Within DFT (PBEsol), a neutral Fe antisite on the As site in Fe3As (space group Pm-3n) (32-atom host supercell) is found to have a density of states within about 0.4 eV of the Fermi energy of 0.755 states/eV per atom, a DOS spin polarization near E_F of -21.04 %, a net spin magnetic moment per cell of 56.97 μ_B and a max. atomic spin moment m_s of 2.530 μ_B. Within r²SCAN+rVV10, a neutral Al antisite on the Ir site in Al2Cu2NiIrTi2 (space group P-4m2) (32-atom host supercell) is found to have a density of states within about 0.4 eV of the Fermi energy of 0.457 states/eV per atom. Substitutional Li on the Mg site (site 2 of 3) in Cu4RhMg5 (space group P4/mmm) (substituted fraction x = 1/20) was studied in DFT (PBEsol), where its density of states within about 0.4 eV of the Fermi energy equals 0.313 states/eV per atom. Within HSE03, Mn2Fe2Co2SnSi (space group P-4m2) is found to have a density of states within about 0.4 eV of the Fermi energy of 0.529 states/eV per atom, a DOS spin polarization near E_F of -50.19 % and a max. atomic spin moment m_s of 3.496 μ_B. Within HSE06 hybrid DFT, Zr6Hf18N11F (space group Cm) is found to have a density of states within about 0.4 eV of the Fermi energy of 0.452 states/eV per atom. A neutral Ti antisite on the Rh site in Cu4RhTi (space group F-43m) (24-atom host supercell) was studied in SG4, where its density of states within about 0.4 eV of the Fermi energy equals 0.800 states/eV per atom. GaCo5Mn4 (space group P4/mmm) was studied in r2SCAN meta-GGA, where its density of states within about 0.4 eV of the Fermi energy equals 0.743 states/eV per atom, its DOS spin polarization near E_F equals 48.71 % and its max. atomic spin moment m_s equals 3.123 μ_B. Within HSE06 hybrid DFT, a neutral Ta antisite on the Mo site in MoTaZr2C4 (space group P1) (32-atom host supercell) is found to have a density of states within about 0.4 eV of the Fermi energy of 0.266 states/eV per atom. Substitutional N on the O site in CdO (space group I4/mcm) (substituted fraction x = 1/16) was studied in DFT (PBEsol), where its density of states within about 0.4 eV of the Fermi energy equals 0.256 states/eV per atom. Within DFT (PBEsol), neutral C at an interstitial site in GaZn3Ca2Ge4 (space group P-4m2) (30-atom host supercell) is found to have a density of states within about 0.4 eV of the Fermi energy of 0.244 states/eV per atom. Within HSE06 hybrid DFT, Hf substituting for Ti (site 5 of 5) in Ti7VSi8 (space group Pmmm) (14.3% Hf) is found to have a density of states within about 0.4 eV of the Fermi energy of 0.427 states/eV per atom. Within DFT-LDA, substitutional Mg on the Nb site in cubic NbC (substituted fraction x = 1/16) is found to have a density of states within about 0.4 eV of the Fermi energy of 0.361 states/eV per atom. Within HSE06 hybrid DFT, AlPtCoTi (space group I-4m2) is found to have a density of states within about 0.4 eV of the Fermi energy of 0.124 states/eV per atom. Within BEEF-vdW, substitutional Br on the Se site (3-fold site) in Zr4LaSe8 (space group R-3m) (substituted fraction x = 1/16) is found to have a density of states within about 0.4 eV of the Fermi energy of 0.516 states/eV per atom. Within r2SCAN meta-GGA, substitutional Al on the Sn site in a sheet of SnZrS2Se2 (-0.5% in-plane biaxial strain, 16.7% Al doping) is found to have a density of states within about 0.4 eV of the Fermi energy of 0.215 states/eV per atom. Within HISS, Fe substituting for Ru (next to 1 Co, 4 Ru, 8 Si and 1 W) in WRu3CoSi5 (space group P4mm) (1 in 12) is found to have a density of states within about 0.4 eV of the Fermi energy of 0.320 states/eV per atom.